Q: What does r2SCAN give for Pt3Al in P4/mbm?
A: The unscreened free-carrier plasma energy ħω_p is 3.85 eV, the lowest principal unscreened plasma frequency is 3.35 eV, the first (lowest) plasmon energy is 17.85 eV, the total solar absorptance of an opaque surface is 40 %, the visible light transmission (VLT) through a 10 nm film is 15 % and the width of the energy range where the principal components of Re ε differ in sign is 0.00 eV.